First-principles data

The complex formed by a C-site vacancy and a H interstitial defect (V_C–H_i) in 4H-SiC in #186 (at a cubic (k) C lattice site, total spin moment 1 μB in the 0 charge state and 0 μB in the -1 charge state) was studied in DD-r2SCAN (remark: such values missed their lab check), where its emission bandwidth at 0 K for hole capture by a center of charge -1 equals 0.41 eV.